First-principles data

HSE06-D3(BJ)//r2SCAN+rVV10 with a ωB97M-V cluster correction predicts that the reaction SiHCl3(g) + H* → SiHCl2* + HCl(g) (exchange with a surface group; the two bonds swap partners) at a surface Si atom on Si(111) covered with adsorbed hydrogen (1.15 nm² cell) (remark: not checked against measurements) has an energy barrier relative to the adsorbed reactants of 2.46 eV, a saddle-point energy relative to the reactant asymptote of 2.12 eV, a back-reaction barrier from the surface-bound products of 1.80 eV and an overall E_a (max. rise from any state to a later state, incl. desorption) of 2.46 eV.

HSE06-D3(BJ)//r2SCAN+rVV10 with a ωB97M-V cluster correction gives the etch step (*Ge)2(*GeH)GeH + H2O(g) → (*Ge)2(*GeH)Ge(OH) + H2(g) (H2O replacing H) on H/Ge(100)-(2×1) with H-Ge-Ge-H dimers (1.28 nm² cell) (remark: r2SCAN+rVV10 missed its lab check on barriers) an activation barrier relative to the adsorbed reactants of 2.09 eV, a saddle-point energy relative to the separated-reactant asymptote of 1.86 eV, an energy barrier for the back reaction from the adsorbed product complex of 1.85 eV and an overall E_a (max. rise from any state to a later one, incl. desorption) of 2.09 eV.

RPBE//r2SCAN+rVV10 predicts that the reaction H* + H* → H2(g) (recombinative desorption) at the two atoms of one dimer (Si-H and Si-H) on hydrogen-passivated silicon (001) 2×1 surface with one buried Ge atom just under the reaction site (2.36 nm² cell) (remark: r2SCAN+rVV10 missed its lab check on barriers) has an E_a of 2.53 eV and a reverse barrier height with respect to the products in their adsorbed state of 0.69 eV.

HSE06-D3(BJ)//r2SCAN+rVV10 gives the etch step (*O)3SiH + HF(g) + NH3(g) → (*O)3SiF + H2(g) + NH3(g) (HF replacing H, with NH3 as the proton's relay) on α-cristobalite SiO2(101) with 4.9 Si-H per nm² (1.63 nm² cell) (remark: r2SCAN+rVV10 missed its lab check on barriers; a higher saddle may lie on the way; the saddle covers only a later part of the step) an activation barrier relative to the adsorbed reactants of 0.74 eV and a saddle-point energy relative to the separated-reactant asymptote of -0.16 eV.

r2SCAN+rVV10 predicts that the ligand transfer Cl* + Si(CH3)3(NMe2) → NMe2* + SiCl(CH3)3, which hands NMe2 to a top Ni atom (originally bonded to 5 Cl) on NiCl2(10-14) (1.44 nm² cell) (remark: this method missed its lab check on barriers; its electronic state is in doubt) has an activation barrier relative to the adsorbed state of 2.00 eV, a saddle-point energy relative to the separated reactants of 0.80 eV and an energy barrier of the back reaction from the adsorbed products of 0.32 eV.

optB88-vdW//r2SCAN+rVV10 gives the reaction Ru(tmm)(CO)3 → Ru(tmm)(CO)2* + CO* (Ru(tmm)(CO)3 = tricarbonyl(trimethylenemethane)ruthenium) at a full inhibitor layer of CF3COOH (bound by CF3COOH → C2O2F3* + ½ H2; 5.6 per nm²), less one molecule per cell, on bare TiN(100) (1.78 nm² cell) (remark: not checked against measurements; from a constrained structure, not a true saddle; its electronic state is in doubt) an activation energy from the adsorbed state of 1.15 eV.

RPBE//r2SCAN+rVV10 predicts that the reaction O-H* + O-Hf(OMe)3* → (O)2Hf(OMe)2* + MeOH (later ligand exchange; following O-H* + Hf(OMe)4 → O-Hf(OMe)3* + MeOH; the grafted Hf is bonded to two O of the surface) on hydroxylated (1̄11) surface of monoclinic HfO₂, bearing 2.3 terminal and 2.3 bridging OH groups per square nanometre (1.31 nm² cell) (remark: r2SCAN+rVV10 missed its lab check on barriers) has an E_a of 2.07 eV, a reverse barrier height with respect to the products in their adsorbed state of 0.02 eV and an effective energy barrier including the desorption step (largest climb from any state to any later state) of 2.78 eV.

HSE06-D3(BJ)//r2SCAN+rVV10 predicts that the ligand transfer F* + HCl → Cl* + HF, which hands Cl to a top Al atom (originally bonded to 5 F) on amorphous AlF3 (1.39 nm² cell) (remark: r2SCAN+rVV10 missed its lab check on barriers; a higher saddle may lie on the way; one site of one small amorphous model; the barrier may be largely the molecule's release from another site) has an activation barrier relative to the adsorbed state of 0.96 eV, a saddle-point energy relative to the separated reactants of 0.22 eV, an energy barrier of the back reaction from the adsorbed products of 0.12 eV and an overall activation barrier including product desorption (maximum energy increase from any state to a subsequent one) of 0.98 eV.

r2SCAN+rVV10 gives the ligand transfer O* + Hacac → O-H* + acac*, which hands acac to a top Al atom (originally bonded to 3 O) on bare amorphous Al2O3 (1.11 nm² cell) (remark: not checked against measurements; no saddle was found; one patch of a glass that a learned potential made; the barrier from the intact adsorbed state is unknown) an activation barrier relative to the initial state of 0.00 eV.

HSE06-D3(BJ)//r2SCAN+rVV10 gives the reaction N-H* + SiMe3Cl → N-SiMe3* + HCl (SiMe3Cl = chlorotrimethylsilane) on amorphous Si₃N₄, surface groups: 4.3 NH₂/nm² + 4.3 NH/nm² (1.16 nm² cell) (remark: r2SCAN+rVV10 missed its lab check on barriers; its edge-sharing tetrahedra may be unusually reactive; one patch of a glass that a learned potential made; the slab has a lower form) an activation energy from the adsorbed state of 0.91 eV and a ΔE‡ relative to the separated reactants of 0.25 eV.

rev-vdW-DF2 on r2SCAN+rVV10 geometries predicts that the reaction Si-CH3 + H2S → Si-SH + CH4 of one molecule with one Si-CH3 bond in amorphous SiCN:H with a hydrogen content of 39 at.% (simulation cell Si₃₆N₂₂C₂₈H₅₄) (at the bond with the lowest transition state found) (remark: barely checked against measurements; the glass is a bond-switching model; probably about 0.2 eV too low, to judge by coupled cluster on molecules; a higher saddle may lie on the way) has an E_act with respect to the molecule's most favorable state next to the bond of 1.54 eV.

optB88-vdW//r2SCAN+rVV10 predicts that the reaction C4H10N* → C4H9* + HN* at a full inhibitor layer of butylamine (bound by BuNH2 → C4H10N* + ½ H2; 6.1 per nm²) on clean W(110) (1.48 nm² cell) (remark: r2SCAN+rVV10 missed its lab check on layers' densities and losses) has an E_a of 1.40 eV.